{"compound": "Ag2 Ca3 Ga1", "space_group": "P4/mmm", "method": "r²SCAN", "E_f [eV per atom]": -0.35}
{"compound": "RhCo", "space_group": "C2/m", "method": "MACE-MPA-0 (machine-learned potential)", "E_f [eV per atom]": 0.06}
{"compound": "Al1 La1 O8 Ta2", "space_group": "P2", "method": "DFT-LDA", "remark": "doubtful: it includes the strain energy of another functional's geometry", "E_f [eV per atom]": -3.31}
{"compound": "Mg2 O8 Si1 Sn1 Zn2", "space_group": "C2/m", "method": "TPSS", "remark": "doubtful: it includes the strain energy of another functional's geometry", "E_f [eV per atom]": -2.14}